crystal & symmetry & system & experiment & method & calculated Eg [eV] \\
\hline
galena (PbS) & Fm-3m & - & band gap 0.42 eV (300 K) & GW (G0W0 from r2SCAN) & 1.11 \\
ordered Sc₀.₂In₀.₈N & I4̄m2 & - & - & HSE & 1.16 \\
strontium selenide SrSe₃ & P4̄2₁m & in the SrS₃ lattice & - & HSE & 1.77 \\
magnesium tantalum niobium nitride Mg₃TaNb₂N₆ & C2/m & - & - & r²SCAN & 0.00 \\
scandium hafnium tantalum phosphide Sc₃HfTa₂P₆ & C2/m & - & - & HSEsol & 0.00 \\
ordered Ti₁.₅Zr₁.₅Au & R32 & in the Ti₃Nb₃Au₂ lattice & - & r²SCAN & 0.00 \\
AlB₃N₄ & P4̄m2 & uniaxial strain ∥ [110]: +1.5% & - & GGA-PBEsol & 3.03 \\
platinum zinc antimonide Pt₃Zn₂Sb & P3̄m1 & - & - & r2SCAN+SOC & 0.00 \\